DFT results

Within DFT (LDA), wurtzite GaN alloyed with Mg and Ta at 33.3% and 16.7% of the cation sites, respectively (stress-free, one quasi-random Ga24Mg16Ta8N48 cell) (remark: not checked against measurements) is found to have a unit-cell parameter a of 3.276 Å and a c of 5.143 Å.